Calculated properties

* bare Cu(111) versus amorphous HfO2 with 6.7 OH per nm², initial uptake of trichloro(cyclopentadienyl)hafnium after the inhibitor (dimethylamino)trimethylsilane (100 Pa; a layer with a one-molecule gap in each cell wherever it stays), precursor at 10 Pa: transition-state theory on r2SCAN+rVV10 (no better than guessing on published processes) (remark: this method missed its lab check on sticking probabilities; first steps on ideal surfaces, not a film's selectivity; one patch of a glass that a learned potential made; the limits are for a further step that takes 1 s or no time; this approach missed its lab check on selectivity; uptake on HfO2 is rough) minimum log10 ratio of the uptake rate on Cu(111) to that on HfO2 at 150 °C 2.0, minimum log10 ratio of the uptake rate on Cu(111) to that on HfO2 at 250 °C -0.6, maximum log10 ratio of uptake rates, Cu(111) over HfO2, at 150 °C (upper bound) 4.9, maximum log10 ratio of uptake rates, Cu(111) over HfO2, at 250 °C (upper bound) 5.1